Simulation summary

Crystal & Method & Minimum interfacial distance [angstrom] & Interface dipole potential step ΔV [eV] \\
\hline
MoSi2(001) on an InNbO4(010) substrate & r²SCAN+rVV10 & 1.70 & 0.847 \\
HfTe3(10-1) on a CeO2(110) substrate & r²SCAN+rVV10 & 2.19 & 1.25 \\
Cu6Sn5(001) on a SrSiO3(100) substrate, fit 2 & r²SCAN+rVV10 & 1.91 & 1.51 \\
V(110) on a NbRuSb(110) substrate & r²SCAN+rVV10 & 2.54 & 0.682 \\
Fe3Al(100) on a Cu2CdSiTe4(001) substrate & r²SCAN+rVV10 & 2.30 & 0.0727 \\
WSi2(001) on a CdTe(100) substrate & r²SCAN+rVV10 & 2.73 & 0.178 \\
NiSb2(110) on a KNdTe2(0001) substrate & r²SCAN+rVV10 & 3.35 & 2.41 \\
Sr3P4(010) on a BaAu2P4(111) substrate & r²SCAN+rVV10 & 2.27 & -0.767 \\